Calculated properties

Within ωB97X-D3(BJ), gaseous Cu(thd)2⁻ (singlet, anion of: bis(2,2,6,6-tetramethyl-3,5-heptanedionato)copper) is found to have a shortest Cu-O distance (center to ligand) of 2.073 Å, a longest Cu-O distance (center to ligand) of 2.103 Å, a smallest O-Cu-O angle of 89 degrees and a largest O-Cu-O angle of 124 degrees.